DFT results

HCHO* -> HCO* + H* on γ-TiAl(110) with Al termination / r²SCAN+rVV10//rev-vdW-DF2 (remark: the same calculation in rev-vdW-DF2 missed its lab check; the slab's lower magnetic state isn't used) / intrinsic activation energy of the surface step, from the adsorbed reactant: 0.81 eV / transition-state energy relative to the gas-phase reactant: -1.46 eV
ring-to-chain isomerization of adsorbed C6 on Mo(110), chain-C6: a chain of bare carbon atoms, ring-C6: a ring of bare carbon atoms / r²SCAN+rVV10//rev-vdW-DF2 (remark: the same calculation in rev-vdW-DF2 missed its lab check; the saddle has no imaginary mode on a rigid slab; the barrier may be too low, as DFT didn't follow the whole path) / intrinsic activation energy of the surface step, from the adsorbed reactant: 0.79 eV